GGA-PBEsol predicts that Zn₂Ba₂GeSi in P6̄m2, #187 has a calculated band gap of 0.0 eV.
SCAN+rVV10 predicts that the (110) surface of SnSTe in Imma (11.1 Å film) has a CBM depth below vacuum of 5.4 eV.
r2SCAN meta-GGA predicts that a neutral Pd-on-Zn antisite in ScPdAuZn in F-43m (32-atom cell, from the pure elements) has an E_f of -0.1 eV.
r2SCAN meta-GGA predicts that neutral aluminum on the ruthenium site (Al_Ru) (next to 6 Al, 2 P and 6 Ru) in Al₅Ru₆P in Immm, #71 (24-atom simulation cell, with respect to the elemental phases) has an E_f of -0.1 eV.
DFT-LDA predicts that the (100) InRh₂U₂ surface in P4/mbm, #127 (slab thickness = 11.3 Å) has a near-Fermi-level density of states (DOS, window half-width ≈ 0.2 eV) of 2.469 states/eV per atom, a spin polarization near the Fermi level of 62.03 % and a largest on-site spin moment of 1.979 μ_B.
EAM (force field) gives FeCo4PdPt5Cu in Pm a transverse elastic wave velocity in the polycrystal of 2.005 km s⁻¹ and an elastic Debye temperature θ_D of 287.0 K.
r2SCAN meta-GGA gives the (101̄0) Al₃NiTi₂ surface in P6₃/mmc, #194 (slab thickness = 4.4 Å) (remark: doubtful) a vacuum work function of 4.1 eV.
PET-OMAD-S (machine-learned potential) gives the (001) surface of Ni4Au2Si7 in C2/m (14.9 Å film) a γ_surf of 1.9 J/m^2.
GGA-PBEsol predicts that neutral silver on the chromium site (Ag_Cr) in ZnAgCr₄S₈ in I4̄m2, #119 (28-atom host supercell) has a near-Fermi-level density of states (DOS, window half-width ≈ 0.4 eV) of 0.428 states/eV per atom, a spin polarization near the Fermi level of 58.98 %, a net spin magnetic moment per cell of 17.47 μ_B and a largest on-site spin moment of 2.631 μ_B.
TASK gives substitutional antimony on the arsenic site (Sb_As) in ordered Cs₁.₅Na₁.₅As in R3̄m, #166 (substitution level 1/8) a calculated widest DOS gap near the Fermi level E_F of 1.571 eV and a calculated ε(lowest unoccupied) − ε(highest occupied) of 1.571 eV.
r2SCAN meta-GGA gives the (010) Cu₆Au₅Ni surface in Cmmm, #65 (slab thickness = 5.8 Å) a γ_surf of 1.3 J/m^2.
r2SCAN meta-GGA gives TaRbCs₂S₂Se₂ in Fmm2, #42 a formation energy of -1.4 eV atom⁻¹.
HSE06+D3 gives Mo₃WS₄Se₄ in P6̄m2, #187 an a-axis length of 3.199 Å and a c-axis lattice parameter of 25.57 Å.
r2SCAN meta-GGA gives the (110) MnW₃V₄ surface in P4/mmm, #123 (slab thickness = 4.2 Å) a near-Fermi-level density of states (DOS, window half-width ≈ 0.2 eV) of 1.396 states/eV per atom.
r2SCAN meta-GGA gives Pt₃Ti₃Ta₂ in Cmmm, #65 a formation energy of -0.6 eV atom⁻¹.
MS-B86bl predicts that the (100) InRh₂La₂ surface in P4/mbm, #127 (slab thickness = 7.6 Å) has a vacuum work function of 2.0 eV.